Formula, Space group, System, Method, Remark, Electron affinity (EA) [eV]
(11-20) CuGePSe surface, R3m, 13.4 Å thick layer, hybrid DFT (HSE06), doubtful, 4.69
(010) BaCaHgBi2 surface, Cmc2_1, 9.3 Å thick layer, DFT (r2SCAN), -, 2.06